DFT results

beta-AlGaO$_3$; r2SCAN; E$_{compound}$ − E$_{competing}$ phases: 2 meV per atom
SrScRhS$_4$ (strontium scandium rhodium sulfide) (space group P2$_1$/m); r2SCAN; E$_{compound}$ − E$_{competing}$ phases: 37 meV per atom
K$_4$CuSb$_3$ (potassium copper antimonide) (space group I2$_1$2$_1$2$_1$); r2SCAN (remark: with spin-orbit coupling); E$_{compound}$ − E$_{competing}$ phases: 61 meV per atom
CoSrSb$_2$S$_5$ (space group P2$_1$/c); r2SCAN; E$_{compound}$ − E$_{competing}$ phases: 45 meV per atom; atomisation energy per atom: 3.75 eV per atom
Li$_{27}$Mg$_6$Mn$_5$N$_{22}$ (lithium magnesium manganese nitride) (space group P1); r2SCANh; E$_{compound}$ − E$_{competing}$ phases: 54 meV per atom
Pd-Pt-Cu compound Pd$_7$Pt$_6$Cu$_{19}$ (space group Fm$\bar{3}$m); r2SCAN; E$_{compound}$ − E$_{competing}$ phases: 14 meV per atom; density of states at the Fermi energy: 0.33 per eV per atom
NaCoTaO$_4$ (sodium cobalt tantalum oxide) (space group P2$_1$/c); r2SCAN+U; E$_{compound}$ − E$_{competing}$ phases: 45 meV per atom
ZnGa$_2$As$_2$ (zinc gallium arsenide) (space group R3m); r2SCAN+rVV10; E$_{compound}$ − E$_{competing}$ phases: 89 meV per atom; atomisation energy per atom: 3.04 eV per atom; density of states at the Fermi energy: 0.09 per eV per atom
Na$_{10}$Ni$_7$Al$_{12}$O$_{36}$ (sodium nickel aluminum oxide) (space group C2); r2SCAN; E$_{compound}$ − E$_{competing}$ phases: 38 meV per atom
Co$_2$CuGe$_3$ (cobalt copper germanide) (space group P2$_1$/c); r2SCAN; E$_{compound}$ − E$_{competing}$ phases: 36 meV per atom; atomisation energy per atom: 4.20 eV per atom; density of states at the Fermi energy: 0.16 per eV per atom
LuNiO$_2$ (lutetium nickel oxide) (space group C2/m); r2SCAN+U; E$_{compound}$ − E$_{competing}$ phases: 313 meV per atom
Sn-Bi compound SnBi$_2$ (space group R$\bar{3}$m); r2SCAN+rVV10 (remark: with spin-orbit coupling); E$_{compound}$ − E$_{competing}$ phases: 59 meV per atom
BaGe$_2$O$_4$ (space group P2$_1$/c); r2SCAN; E$_{compound}$ − E$_{competing}$ phases: 62 meV per atom; atomisation energy per atom: 5.15 eV per atom
Pt-Cu-Ga compound Pt$_2$CuGa (space group Pmmn); r2SCAN (remark: with spin-orbit coupling); E$_{compound}$ − E$_{competing}$ phases: 43 meV per atom
TaRu16Si15 (space group Fm-3m); r2SCAN; E$_{compound}$ − E$_{competing}$ phases: 29 meV per atom; density of states at the Fermi energy: 0.14 per eV per atom
ZnTi2GeS6 (space group Pnma); r2SCAN+rVV10; E$_{compound}$ − E$_{competing}$ phases: 26 meV per atom; density of states at the Fermi energy: 0.10 per eV per atom